Computed values

We ran LDA on the (100) RuNiCuAl₂ surface (space group I4mm, No. 107) (film thickness 8.9 Å) and found that its electron work function is 4.4 eV.

When the (010) surface of Pd3Ag2Sn (space group Cmmm) (12.3 Å film) is calculated with HSE06, the electron work function is 4.3 eV.

We ran HSE06 on the (010) CaMgNi₂In₄ surface (space group Amm2, No. 38) (film thickness 8.4 Å) and found that its electron work function is 3.8 eV.

When the (101) surface of VWPd4 (space group P4/mmm) (10.6 Å film) is calculated with PBEsol, the electron work function is 4.6 eV.

We ran r2SCAN on the (100) Hf₃In₄ surface (space group P4/mbm, No. 127) (film thickness 15.2 Å) and found that its electron work function is 3.8 eV.

We ran PBEsol on an ultrathin sheet of PtPdTe₃Se (space group P3m1, No. 156) (3-layer stack) (remark: doubtful) and found that its electron work function is 5.3 eV.

We ran MS-PBEl on the (001) Ag₂ClF₂ surface (space group Fddd, No. 70) (film thickness 7.1 Å) and found that its electron work function is 6.2 eV.

We ran HSE06 on the (0001) surface of Ca2Ag6Zn (space group P-3m1) (12.1 Å film) and found that its electron work function is 4.0 eV.

When the (11-20) surface of SrZn2In (space group R3m) (6.6 Å film) is calculated with rev-vdW-DF2, the electron work function is 3.6 eV.

We ran PBEsol on the (001) Ba₂Rh surface (space group P4₂/mnm, No. 136) (film thickness 11.4 Å) and found that its electron work function is 2.4 eV.

We ran r2SCAN on the (100) surface of CuNiO2 (space group C2/m) (9.7 Å film) (remark: doubtful) and found that its electron work function is 4.6 eV.

When a film with its surfaces parallel to the (110) planes of RuPt₃ (film thickness ~10 Å, {100}-oriented with respect to the parent cubic axes, Au in place of the outermost Pt) is calculated with PBEsol, the electron work function is 5.3 eV.

We ran HSE06 on the (101̄0) Hf₃PtCu₂Zn₃ surface (space group P6̄2m, No. 189) (film thickness 11.8 Å) and found that its electron work function is 3.9 eV.

We ran PBEsol on the (101̄0) SrZn₂ surface (space group P6₃/mmc, No. 194) (film thickness 10.0 Å) and found that its electron work function is 2.5 eV.

We ran r2SCAN on the (001) surface of NbV2Ga2 (space group C2/m) (9.7 Å film) and found that its electron work function is 3.3 eV.

We ran r2SCAN on the (100) Nb₇Ru surface (space group I4/mmm, No. 139) (film thickness 6.9 Å) and found that its electron work function is 4.6 eV.